PET-MAD-S 1.6 (machine-learned potential) gives Au$_{2}$GeS$_{4}$Zn (I$\bar{4}$2m) a formation energy from the elements of -0.31 eV/atom.
PET-MAD-S 1.6+D3(BJ) (machine-learned potential) gives Bi$_{2}$F$_{2}$STe (P3m1) a formation energy from the elements of -1.31 eV/atom.
DFT (r2SCAN) gives Au$_{4}$Zn$_{3}$Zr (P4/mmm) a formation energy from the elements of -0.32 eV/atom.
hybrid DFT (HSE06) gives MgNbZn$_{2}$ (P4/mmm) (remark: doubtful: it includes the strain energy of another functional's geometry) a formation energy from the elements of -0.05 eV/atom.
PET-MAD-S 1.6 (machine-learned potential) predicts that BrCl$_{5}$InLiNa$_{2}$ (P1) has a formation energy from the elements of -1.78 eV/atom.
optB88-vdW gives Li2ZnBr4 (I-4) a formation energy from the elements of -1.56 eV/atom.
r2SCAN+rVV10 gives Ag$_{8}$Ni (I4/mmm) a formation energy from the elements of 0.09 eV/atom.
DFT (r2SCAN) predicts that In$_{4}$Ir$_{3}$Rh (Im$\bar{3}$m) has a formation energy from the elements of -0.22 eV/atom.
DFT-LDA predicts that Ga$_{4}$MgV$_{2}$ (I4/mmm) has a formation energy from the elements of -0.18 eV/atom.
DFT (PBEsol) gives EuGe$_{3}$Ni (I4mm) a formation energy from the elements of -0.62 eV/atom.
mBEEF gives Pb3CdTe4 (P4/mmm) a formation energy from the elements of -0.38 eV/atom.
DFT (PBEsol) gives BrF$_{3}$PdTl$_{2}$ (Amm2) a formation energy from the elements of -1.30 eV/atom.
r2SCAN+SOC predicts that AlS$_{4}$W (Cmmm) has a formation energy from the elements of -0.68 eV/atom.
DFT (PBEsol) gives BiIn$_{2}$Ni$_{4}$SbTi$_{4}$ (I$\bar{4}$) a formation energy from the elements of -0.44 eV/atom.
DFT (PBEsol) gives O$_{6}$SSnSr (P312) a formation energy from the elements of -1.72 eV/atom.
DFT (PBEsol) predicts that AuNi2 (I4/mmm) has a formation energy from the elements of 0.11 eV/atom.